{"compound": "protolysis reaction HfF4(g) + (CH3)3CNH2(g) → Hf((CH3)3CNH)F3(g) + HF(g)", "method": "PW6B95-D3(BJ)//ωB97X-D3(BJ)", "remark": "the same calculation in ωB97M-V missed its lab check on transition metals' reaction enthalpies", "enthalpy change of the reaction at 298 K [kJ/mol]": 93.6}
{"compound": "La impurity replacing Hf at the 180° DW on (010) in the polar o-phase (Pca2_1) of HfO2", "system": "with the tetragonal pattern kept and the polar layers in register, at -2% biaxial strain across the polar axis, charge -1, defect at (0, 0, 0) of the non-polar parent's cell, one defect per 52 Å² of wall, wall moving with oxygen staying in its cation tetrahedron", "method": "HSE06 on r²SCAN+rVV10 geometries", "remark": "not checked against measurements", "energy barrier for moving the defect-free domain wall over the same wall area [eV]": 0.136}
{"compound": "the aqueous cleavage of the Si-Cl bond of SiH(SiH3)2-Cl (a cluster model of silicon after a halogen's etch) by F⁻", "system": "3 further explicit waters, etchant at 1 mol/L, associative path", "method": "ωB97M-V/SMD//B3LYP-D4", "remark": "this method missed its lab check; rough, as its top isn't a saddle", "gas-phase electronic component of the free-energy barrier at 25 °C [kJ/mol]": -57.6, "implicit-solvent correction to the activation free energy at 25 °C [kJ/mol]": 26.8, "ΔZPE term of the free-energy barrier ΔG‡ at 25 °C [kJ/mol]": 9.1, "ΔH‡_thermal (25 °C, excl. ZPE) [kJ/mol]": 1.8, "−TΔ‡S (25 °C) [kJ/mol]": 51.2}
{"compound": "amorphous In-Ga-Zn-O (In:Ga:Zn = 1:4:1)", "system": "Ga atom (bonded to 5 O at 1.86 to 2.12 Å), defect-free, quenched sample 7", "method": "HSE06 on r²SCAN geometries", "remark": "such values missed their lab check; a learned potential made the glass; the sign means little, as η is near 1", "quadrupole interaction constant C_Q of the ⁷¹Ga nucleus [MHz]": -18.7}
{"compound": "F adsorbed on Ru(10-11)", "system": "1.5 F atoms/nm², most stable site", "method": "rev-vdW-DF2", "remark": "this method missed its lab check on pure metals", "chemisorption energy of F relative to HF(g) − ½ H2(g), negative if exothermic [eV]": -0.60}
{"compound": "third transition state in the aqueous cleavage of the Si-Ge bond of Si(GeH3)3-GeH3 (a cluster model of SiGe) by F⁻ with NH4⁺", "system": "3 further explicit waters, etchant at 1 mol/L, its parts already together, associative path; at this point: 2 H transfers", "method": "ωB97M-V/SMD//B3LYP-D4", "intrinsic atomic orbital partial charge on the central silicon atom [e]": 0.66, "net atomic charge of the leaving Ge from IAO population analysis [e]": -0.06}
{"compound": "alpha-quartz silica", "space_group": "P3_221", "system": "interstitial B atom, net spin 1 μB at charge 0 and 0 μB at charge -1, in a metastable form at charge 0", "method": "DD-r²SCAN", "remark": "one charge is never the lowest (negative U)", "ΔQ (0/-1) [amu^½ Å]": 7.52, "maximum atomic displacement between charge states 0 and -1 [Å]": 1.39}
{"compound": "Al(111) (clean surface)", "system": "ordered monolayer of the thiol C6H5F9S (R-SH → RS* + ½ H2, R = 1H,1H,2H,2H-perfluorohexyl), 2.9 molecules per nm², 1 per cell", "method": "rev-vdW-DF2", "remark": "this kind of calculation missed its lab check; such tilts were far too large", "cant angle of the chains from the surface normal [degrees]": 54}
{"compound": "gas-phase ligand exchange between VCl4 and AlH(CH3)2 to form VHCl3 and Al(CH3)2Cl", "method": "CCSD(T)//ωB97X-D3(BJ)", "remark": "not checked against measurements", "enthalpy change of the reaction at 298 K [kJ/mol]": -41.4}
{"compound": "BN in the cubic F-43m structure with 6.25% of the N atoms replaced by Ge (5.3×10²¹ cm⁻³)", "system": "periodic array of neutral dopants, at the undoped r2SCAN lattice, site symmetry -43m, no spin-orbit coupling", "method": "TASK on r²SCAN geometries", "remark": "not checked against measurements; another form is close in energy, and other methods may prefer it; its carriers are neither clearly free nor bound", "EC(doped) − EC(undoped) with the host cores aligned [eV]": 0.085, "Bloch character retained by the conduction band edge [%]": 93, "Ge-projected weight of the conduction-band edge [%]": 7.9, "minority-minus-majority spin splitting of the conduction band minimum (CBM) [eV]": 0.069}
{"compound": "a-InZnO (In:Zn = 1:3)", "system": "Zn atom (bonded to 4 O; 3.66 Å from the defect) at interstitial H (charge +1; as a hydroxyl; nearest metals Zn at 2.2 Å, Zn at 2.3 Å, Zn at 2.5 Å, Zn at 2.7 Å and Zn at 2.7 Å)", "method": "LAK on r²SCAN geometries", "remark": "such values missed their lab check; a learned potential made the glass", "nuclear quadrupole coupling constant C_Q of ⁶⁷Zn [MHz]": 23.4}
{"compound": "F-decorated O vacancy near the interface of amorphous SiO2 on amorphous InGaZnO4", "system": "0.1 Å into the amorphous SiO2 from interface 2", "method": "HSE06", "remark": "one site in one model", "spin-only total magnetic moment of the supercell, charge state -1 [μB]": 0.00, "F–Si bond length, the shortest bond of the F atom, in charge state -1 [Å]": 1.636, "Q(F) from IAO analysis, charge state -1 [e]": -0.52}
{"compound": "diamond (carbon)", "system": "Si at a substitutional site paired with S at a substitutional site, charge -1, spin 1/2, about Cs symmetry, nucleus: C with 4 C at 1.53 to 1.59 Å, 4.55 Å from the atom with the most spin", "method": "HSE06", "A_iso(¹³C) [MHz]": 54.4, "anisotropic ¹³C HFC A_aniso (A∥ = A_iso + 2A_aniso) [MHz]": -0.34, "Voronoi spin population of the atom [electrons]": 0.017, "s-orbital spin population in the atom's PAW sphere [electrons]": 0.007, "p-orbital spin population in the atom's PAW sphere [electrons]": 0.001}
{"compound": "wurtzite Al0.67Sc0.33N(0001) capacitor with short-circuited Mo(110) electrodes", "system": "8 cation planes thick, ordered alloy with zigzag chains of the rarer cation, bcc Mo strained to fit the film, abrupt single-domain model, polarized from bottom to top, with one N vacancy in the outermost layer at the bottom interface, one per 83 Å², neutral cell", "method": "PBEsol on r²SCAN+rVV10 geometries", "remark": "not checked against measurements", "energy of vacancy formation (uncorrected, N2 reservoir at 0 K) [eV]": 2.25}
{"compound": "a-BN (sp²)", "system": "reaction B-N + HCl → B-Cl + H-N of one molecule with one B-N bond, at one 1.51 Å bond picked for a low product, with the attacked B bonded to 3 N, and the leaving N to 3 B at angles of 105° and 135° to the bond, before the molecule comes", "method": "r²SCAN+rVV10", "remark": "the glass is a bond-switching model", "q_Bader(attacked B) [e]": 2.28, "AIM charge on the departing nitrogen atom [e]": -2.23}
{"compound": "monoclinic zirconium dioxide", "system": "Mo substituting for Zr, charge +1, spin 1/2, about C1 symmetry, nucleus: Zr with 7 O at 2.03 to 2.28 Å, 3.32 Å from the atom with the most spin", "method": "DD-PBE0 on HSE06 geometries", "remark": "not checked against measurements", "quadrupolar coupling constant of ⁹¹Zr [MHz]": -25.5}
{"compound": "β-silicon nitride", "system": "Ge substituting for Si paired with C substituting for Si, net spin 0 μB at charge 0 and 1 μB at charge -1, in a metastable form at charge 0", "method": "HSE06", "remark": "from an extrapolated curve; such barriers missed their lab check, and real ones can be far lower", "height of the crossing point above the initial-state minimum in the configuration coordinate diagram, electron capture at q = 0 [eV]": 0.05, "electron capture barrier from Marcus theory (initial charge state 0) [eV]": 0.00, "Marcus activation energy for hole capture by the defect in charge state -1 [eV]": 0.72}
{"compound": "1T-hafnium disulfide", "space_group": "P-3m1", "system": "Cu substituting for Hf", "method": "r²SCAN+rVV10", "closest copper–sulfur distance, charge state +1 [Å]": 2.21, "distance of the Cu atom from the lattice site, charge +1 [Å]": 1.13, "closest copper–sulfur distance, charge state 0 [Å]": 2.34, "distance of the Cu atom from the lattice site, charge 0 [Å]": 0.02, "closest copper–sulfur distance, charge state -2 [Å]": 2.42, "distance of the Cu atom from the lattice site, charge -2 [Å]": 0.01}
{"compound": "defect complex V_O + 2 F near the heterointerface of a monoclinic HfO2(001) film on amorphous SiO2", "system": "2.5 Å into the monoclinic HfO2 from interface 1", "method": "r2SCAN", "remark": "one site in one model; not checked against measurements", "passivation reaction energy (negative if exothermic) exchanging atoms with F2 molecules (Fermi level at mid-gap of monoclinic HfO2) [eV]": -9.03, "passivation reaction energy (negative if exothermic) from 2 HF, releasing H2 (Fermi level at mid-gap of monoclinic HfO2) [eV]": -3.40}
{"compound": "zinc-blende SiGe", "system": "Au substituting for Si, an ordered alloy, net spin 1 μB at charge 0 and 0 μB at charge -1", "method": "HSE06", "remark": "the spin is unsure; such energies were too low in their lab check", "vertical luminescence energy for conduction-band electron capture, initial defect charge 0 [eV]": 0.51, "vertical electron photoionization energy of the defect in charge state -1 [eV]": 0.73, "Eem^vert (h⁺ capture, initial q = -1) [eV]": 0.36, "E_opt (vertical), hole photoionization to the valence band from charge 0 [eV]": 0.58}
{"compound": "3rd TS for Ti-O cleavage with HF2⁻(aq) as the etching species and the Ti(OH)3-OTi(OH)3 cluster standing in for TiO2", "system": "no further explicit waters, etchant at 1 mol/L, a path on which the metal first binds the new group; at this point: Ti-O breaks", "method": "B3LYP-D4/C-PCM", "Ti–O(leaving group) distance [Å]": 2.820, "imaginary frequency (absolute value) [cm^-1]": 77}
{"compound": "clean a-Al2O3 slab", "system": "Cl atom (bonded to Al) of intact adsorbed AlCl3, coverage 0.90 per nm²", "method": "PBEsol ΔSCF on r²SCAN+rVV10 geometries", "remark": "not checked against measurements; one small patch, and a learned potential made the glass; partly dissociated, with a bond stretched by over 18%; a bond of the surface opens", "Cl 2p3/2 XPS chemical shift referenced to the Cl atom bonded to Al in the free AlCl3 molecule [eV]": -1.53}
{"compound": "amorphous In-Ga-Zn-O (In:Ga:Zn = 4:1:1)", "system": "O atom (bonded to 1 In, 1 Ga and 1 Zn at 1.82 to 2.08 Å), defect-free, quenched sample 5", "method": "r2SCAN", "remark": "such values missed their lab check; a learned potential made the glass", "¹⁷O quadrupole coupling constant (C_Q) [MHz]": 4.26, "electric field gradient asymmetry parameter": 0.87}
{"compound": "Ru diffusion along the coincidence interface between Mo (110) and the Ti-terminated (111) face of TiN", "system": "matched at 14:13 surface cells, rotated by 0.8°, TiN strained by 0.2% and -2.7%", "method": "r2SCAN", "remark": "this method missed its lab check; an idealized interface; may depend on the cell's width", "activation energy in the easiest direction minus the bulk value [eV]": 0.09, "Ea,gb(min) − Ea,bulk + ΔE_seg [eV]": -0.55}